DFT results

[GGA-PBE] HfZrTiS6 (P3m1): density of electronic states g(E) within roughly 0.2 eV on either side of the Fermi level = 0.352 states/eV per atom